substitutional B (Si site) at the (110) twin boundary of NiSi in the MnP structure, areal solute density 1.47 atoms/nm² | DFT-PBEsol (remark: not checked against measurements) | segregation energy relative to the equivalent site in bulk NiSi (negative if bound), most stable site: -0.40 eV